Computed values

[PBEsol (partly with r2SCAN force constants) + T-matrix and Boltzmann transport] 4H-SiC (P6₃mc, no. 186), Y-on-Si substitution (Y_Si), 4H, Si(k) site, q = -1, defect concentration 1×10²⁰ cm⁻³, free-carrier scattering neglected (remark: the same calculation in r2SCAN missed its lab check on dopants that give free carriers; the defect's scattering is probably a little low; from a small supercell, whose images affect the defect strongly): lattice thermal conductivity at 300 K (perpendicular to c) = 156 W/(m K), lattice thermal conductivity at 300 K (along c) = 135 W/(m K)